Simulation summary

Crystal; Space group; System; Method; Remark; Result
Mo5 Sc1; C2/m; (100) face, 9.6 Å thick layer; r²SCAN; -; surface energy 3.1 J/m^2
Ca2 Cu2 Sr1; Cc; neutral Ca vacancy (3-fold site), 30-atom supercell, elemental reference states; PET-MAD-S 1.6 (machine-learned potential); -; E_f 1.3 eV
ZrCuGe; I4/mmm; Ga substituting for Ge, 10% Ga; r²SCAN; -; "length of lattice vector a 3.806 Å; c-axis length 13.54 Å; mean dopant-site bond length (CN = 9) 2.673 Å; change in average atomic volume 0.077 %"
Cd5 Mg1 S6; R3; substitutional Zn on the Cd site (site 3 of 3), 1-in-20 replacement; HSE06; -; "length of lattice vector a 7.151 Å; c-axis length 20.12 Å; mean dopant-site bond length (CN = 4) 2.387 Å; change in average atomic volume -0.986 %"
Au1 Ca2 Pt4 Sn3; C222; substitutional Zn on the Sn site (5-fold site), 1-in-9 replacement; r²SCAN; -; "length of lattice vector a 5.889 Å; b-axis length 5.904 Å; c-axis length 12.08 Å; mean dopant-site bond length (CN = 5) 2.560 Å; change in average atomic volume -1.069 %"
As1 Cs1 O8 P1 Ta1; Cm; -; SevenNet-l3i5 (machine-learned potential); -; volume 18 Å³/atom
Cd1 In3 Mg2 Sc6; C2/m; -; LDA; -; N(E) within ~0.4 eV of EF 0.927 states/eV per atom
Ba1 Pt2 Sb2; C2/m; -; BLYP; -; N(E) within ~0.4 eV of EF 0.512 states/eV per atom
SrBi2O4; R-3m; Sn substituting for Bi, 1 in 8; rVV10; -; ΔE_sub -0.1 eV
Al2 As1 P1; P6̄m2; substitutional Si on the As site, 1-in-9 replacement; r²SCAN+SOC; -; N(E) within ~0.4 eV of EF 0.204 states/eV per atom
copper(I) dicyanamide (CuC₂N₃); Cmcm; substitutional Ge on the C site, 1-in-12 replacement; r²SCAN; doubtful: it includes the strain energy of another functional's geometry; ΔE_sub 2.0 eV
Sn1 Ti3; Pm3̄m; substitutional Cr on the Sn site, 1-in-8 replacement; LAK; -; N(E) within ~0.4 eV of EF 1.191 states/eV per atom